## YCuBC (P4/nmm, tetragonal)
PET-OMat-S (machine-learned potential) results
formation energy: -0.39 eV atom⁻¹

## Sc3ZnIn3Si2 (P-62m)
PET-OMAD-S (machine-learned potential) results
formation energy: -0.43 eV atom⁻¹

## LaAgIn5 (P4/mmm)
WC results
formation energy: -0.29 eV atom⁻¹

## Au4Al3 (I4/mmm)
PET-OMat-S (machine-learned potential) results
formation energy: -0.38 eV atom⁻¹

## HfZr₂GeO₈ (Cmm2, orthorhombic)
DFT-LDA results
remark: doubtful: it includes the strain energy of another functional's geometry
formation energy: -3.30 eV atom⁻¹

## Au₂AsPS₈ (C2, monoclinic)
GGA-PBEsol results
formation energy: -0.04 eV atom⁻¹

## Al₅PBi₂Sb₂ (Imm2, orthorhombic)
optB86b-vdW results
remark: doubtful: it includes the strain energy of another functional's geometry
formation energy: -0.10 eV atom⁻¹

## C15 LaCo2 (Fd-3m)
RPA@PBEsol results
remark: doubtful: it includes the strain energy of another functional's geometry
formation energy: 0.09 eV atom⁻¹